Computed values

At the B3PW91 level, LuBi3Mo4N12 (C2) shows a theoretical band gap of 2.17 eV.
According to PBE0@PBE, calcite-type CdCO3 has a theoretical band gap of 5.47 eV.
At the mBJ level, C7H7ClO4 (P-1) shows a theoretical band gap of 3.39 eV.
According to r²SCAN, a 2D form of NbSe2Cl2 (+1% uniaxial strain in its plane, at right angles to a shortest lattice vector) has a theoretical band gap of 1.36 eV.
At the HSE level, TiZrSnS6 (R3) shows a theoretical band gap of 1.13 eV.
At the sX-LDA level, CaBi2O4 (Fd-3m) shows a theoretical band gap of 2.42 eV.
At the SOGGA level, Pb2S3 (P21/c) (remark: doubtful: the gap is so narrow that the bands may be crossed or inverted) shows a theoretical band gap of 0.12 eV.
At the HSE level, TaW3Co8 (P-4m2) shows a theoretical band gap of 0.00 eV.
According to M08-HX, AuCl3 (P2_1/c) (+4.5% shear strain between [001] and [010]) has a theoretical band gap of 4.99 eV.
According to HSE06+D3(BJ), Br (C2/m) has a theoretical band gap of 1.68 eV.
According to GGA-PBEsol, Sr4SbAsBr2 (P2_1/m) has a theoretical band gap of 0.87 eV.
At the GGA-PBEsol level, Ti3SiB (Cmcm) (at 6 GPa) shows a theoretical band gap of 0.00 eV.